Calculated properties

vacuum-separated Hf0.5Zr0.5O2 (111) slab containing 5 cation planes and constructed from the non-centrosymmetric orthorhombic structure (space group Pca2_1), polar axis along c, alternating Hf and Zr planes, 3 NH3 adsorbed per 45 Å² surface cell on each side / one-shot HSE06 on r²SCAN+rVV10 orbitals and geometries (remark: not checked against measurements) / energy of the parent bulk crystal relative to the bulk monoclinic (P21/c) phase 66.1 meV per cation
vacuum-separated HfO2 (001) slab containing 6 cation planes and constructed from the non-centrosymmetric orthorhombic structure (space group Pca2_1), c is the polar axis, NH on O sites at 2 per 26 Å² on each surface, faces assigned from the as-cleaved polarization / PBEsol on r²SCAN+rVV10 geometries (remark: not checked against measurements) / energy of the parent bulk crystal relative to the bulk monoclinic (P21/c) phase 60.0 meV per cation
vacuum-separated ZrO2 (011) slab containing 8 cation planes and constructed from the non-centrosymmetric orthorhombic structure (space group Pca2_1), polar axis: c, adsorbed HCl: 1 per face, cell area: 38 Å² / r²SCAN+rVV10 (remark: not checked against measurements) / energy of the parent bulk crystal relative to the bulk monoclinic (P21/c) phase 34.8 meV per cation